First-principles data

amorphous oxide of Ga and Zn in the atomic ratio 2:1, metal atom (of those within 4 Å) whose 1s level changes most at an O vacancy (charge +2); HSE06 on r²SCAN geometries (remark: such values missed their lab check; a learned potential made the glass; some sites include a lasting rearrangement of the glass); ⁶⁷Zn QCC magnitude (C_Q), avg. of 12 sites where the metal is Zn 41.4 MHz; smallest absolute ⁶⁷Zn NQCC (C_Q) of 12 sites with Zn in that position 21.4 MHz; maximum absolute nuclear quadrupole coupling constant C_Q of zinc-67 among 12 sites where that atom is zinc 58.0 MHz; spread (1 s.d.) in the absolute value of the nuclear quadrupole coupling constant C_Q of ⁶⁷Zn among 12 sites where the atom is zinc 13.5 MHz; mean absolute value of C_Q(Zn-67) over the 7 sites bonded to 3 O 51.7 MHz; mean absolute value of C_Q(Zn-67) over the 4 sites bonded to 4 O 27.6 MHz
In-Ga-Zn oxide (amorphous, 2:1:3 metal atomic ratio), metal with a share of the trapped electrons at an O vacancy (charge 0); DFT-r2SCAN (remark: such values missed their lab check; a learned potential made the glass; some sites may ionize in a larger cell; some sites include a lasting rearrangement of the glass); ⁶⁷Zn QCC magnitude (C_Q), avg. of 7 sites where the metal is Zn 23.7 MHz; smallest absolute ⁶⁷Zn NQCC (C_Q) of 7 sites with Zn in that position 8.4 MHz; maximum absolute nuclear quadrupole coupling constant C_Q of zinc-67 among 7 sites where that atom is zinc 44.4 MHz; spread (1 s.d.) in the absolute value of the nuclear quadrupole coupling constant C_Q of ⁶⁷Zn among 7 sites where the atom is zinc 12.5 MHz
amorphous In-Ga-Zn oxide (In:Ga:Zn = 2:1:2), metal atom (of those within 4 Å) whose 1s level changes most at an O vacancy (charge +2); DFT-r2SCAN (remark: such values missed their lab check; a learned potential made the glass; some sites include a lasting rearrangement of the glass); ⁶⁷Zn QCC magnitude (C_Q), avg. of 12 sites where the metal is Zn 29.2 MHz; smallest absolute ⁶⁷Zn NQCC (C_Q) of 12 sites with Zn in that position 17.6 MHz; maximum absolute nuclear quadrupole coupling constant C_Q of zinc-67 among 12 sites where that atom is zinc 52.2 MHz; spread (1 s.d.) in the absolute value of the nuclear quadrupole coupling constant C_Q of ⁶⁷Zn among 12 sites where the atom is zinc 13.5 MHz; mean absolute value of C_Q(Zn-67) over the 3 sites bonded to 3 O 50.7 MHz; mean absolute value of C_Q(Zn-67) over the 9 sites bonded to 4 O 22.0 MHz
amorphous oxide of Ga and Zn in the atomic ratio 1:2, metal with a share of the trapped electrons at an O vacancy (charge 0); HSE06 on r²SCAN geometries (remark: such values missed their lab check; a learned potential made the glass; some sites include a lasting rearrangement of the glass); ⁶⁷Zn QCC magnitude (C_Q), avg. of 24 sites where the metal is Zn 25.5 MHz; smallest absolute ⁶⁷Zn NQCC (C_Q) of 24 sites with Zn in that position 9.1 MHz; maximum absolute nuclear quadrupole coupling constant C_Q of zinc-67 among 24 sites where that atom is zinc 49.8 MHz; spread (1 s.d.) in the absolute value of the nuclear quadrupole coupling constant C_Q of ⁶⁷Zn among 24 sites where the atom is zinc 11.7 MHz; mean absolute value of C_Q(Zn-67) over the 4 sites bonded to 2 O 45.0 MHz; mean absolute value of C_Q(Zn-67) over the 19 sites bonded to 3 O 21.3 MHz
amorphous In-Ga-Zn oxide (In:Ga:Zn = 4:2:3), nearest metal to an H on metal at an O vacancy holding one H (charge -1; with two electrons trapped on metals); LAK on r²SCAN geometries (remark: such values missed their lab check; a learned potential made the glass; most sites may ionize in a larger cell; most sites are probably less stable than at charge +1); ⁶⁷Zn QCC magnitude (C_Q), avg. of 8 sites where the metal is Zn 21.8 MHz; smallest absolute ⁶⁷Zn NQCC (C_Q) of 8 sites with Zn in that position 14.4 MHz; maximum absolute nuclear quadrupole coupling constant C_Q of zinc-67 among 8 sites where that atom is zinc 32.4 MHz; spread (1 s.d.) in the absolute value of the nuclear quadrupole coupling constant C_Q of ⁶⁷Zn among 8 sites where the atom is zinc 6.2 MHz
amorphous oxide of In and Zn in the atomic ratio 1:3, metal atom (of those within 4 Å) whose 1s level changes most at an O vacancy (charge +2); HSE06 on r²SCAN geometries (remark: such values missed their lab check; a learned potential made the glass; some sites include a lasting rearrangement of the glass); ⁶⁷Zn QCC magnitude (C_Q), avg. of 31 sites where the metal is Zn 42.2 MHz; smallest absolute ⁶⁷Zn NQCC (C_Q) of 31 sites with Zn in that position 15.1 MHz; maximum absolute nuclear quadrupole coupling constant C_Q of zinc-67 among 31 sites where that atom is zinc 63.8 MHz; spread (1 s.d.) in the absolute value of the nuclear quadrupole coupling constant C_Q of ⁶⁷Zn among 31 sites where the atom is zinc 16.0 MHz; mean absolute value of C_Q(Zn-67) over the 18 sites bonded to 3 O 54.8 MHz; mean absolute value of C_Q(Zn-67) over the 13 sites bonded to 4 O 24.8 MHz
amorphous oxide of In and Zn in the atomic ratio 1:2, nearest metal to an H on metal at an O vacancy holding one H (charge -1; with two electrons trapped on metals); HSE06 on r²SCAN geometries (remark: such values missed their lab check; a learned potential made the glass; most sites may ionize in a larger cell; some sites include a lasting rearrangement of the glass; most sites are probably less stable than at charge +1); ⁶⁷Zn QCC magnitude (C_Q), avg. of 23 sites where the metal is Zn 16.9 MHz; smallest absolute ⁶⁷Zn NQCC (C_Q) of 23 sites with Zn in that position 8.9 MHz; maximum absolute nuclear quadrupole coupling constant C_Q of zinc-67 among 23 sites where that atom is zinc 24.6 MHz; spread (1 s.d.) in the absolute value of the nuclear quadrupole coupling constant C_Q of ⁶⁷Zn among 23 sites where the atom is zinc 4.2 MHz; mean absolute value of C_Q(Zn-67) over the 17 sites bonded to 3 O plus 1 H 17.8 MHz; mean absolute value of C_Q(Zn-67) over the 6 sites bonded to 4 O plus 1 H 14.1 MHz
amorphous oxide of Ga and Zn in the atomic ratio 1:5, metal atom (of those within 4 Å) whose 1s level changes most at interstitial H (charge +1); DFT-r2SCAN (remark: such values missed their lab check; a learned potential made the glass; some sites include a lasting rearrangement of the glass); ⁶⁷Zn QCC magnitude (C_Q), avg. of 22 sites where the metal is Zn 24.9 MHz; smallest absolute ⁶⁷Zn NQCC (C_Q) of 22 sites with Zn in that position 12.4 MHz; maximum absolute nuclear quadrupole coupling constant C_Q of zinc-67 among 22 sites where that atom is zinc 49.7 MHz; spread (1 s.d.) in the absolute value of the nuclear quadrupole coupling constant C_Q of ⁶⁷Zn among 22 sites where the atom is zinc 9.0 MHz; arithmetic mean of the unsigned ⁷¹Ga quadrupole couplings C_Q (eQV_zz/h) at 6 such gallium sites 17.9 MHz; ⁷¹Ga nuclear quadrupole coupling constant C_Q (smallest absolute value, 6 sites with Ga in that position) 14.0 MHz
In-Ga-Zn oxide (amorphous, 1:1:2 metal atomic ratio), metal with a share of the trapped electrons at an O vacancy (charge 0); HSE06 on r²SCAN geometries (remark: such values missed their lab check; a learned potential made the glass; some sites may ionize in a larger cell; some sites include a lasting rearrangement of the glass); ⁶⁷Zn QCC magnitude (C_Q), avg. of 10 sites where the metal is Zn 19.8 MHz; smallest absolute ⁶⁷Zn NQCC (C_Q) of 10 sites with Zn in that position 9.0 MHz; maximum absolute nuclear quadrupole coupling constant C_Q of zinc-67 among 10 sites where that atom is zinc 40.0 MHz; spread (1 s.d.) in the absolute value of the nuclear quadrupole coupling constant C_Q of ⁶⁷Zn among 10 sites where the atom is zinc 10.7 MHz